Computed values

- amorphous InGaZnO4 with a low mass density of 5.53 g cm⁻³, Ga atom (bonded to 4 O at 1.80 to 1.93 Å), quenched structure 7, no defects: HSE06 on r²SCAN geometries (remark: such values missed their lab check; a learned potential made the glass) ⁷¹Ga quadrupolar coupling constant C_Q 17.7 MHz